Simulation summary

trigonal BeZn₃S₄ (P3m1)
functional: GGA-PBEsol
effective mass of electrons: 0.21 mₑ

monoclinic BaZnH₂O₂At₂ (Cm)
functional: DFT-LDA
effective mass of electrons: 0.25 mₑ